Calculated properties

* Sr4SbAsO (I4mm), As on O's site: r2SCAN+rVV10 with HSE06 band edges (0/−) level's depth below the conduction band minimum 0.25 eV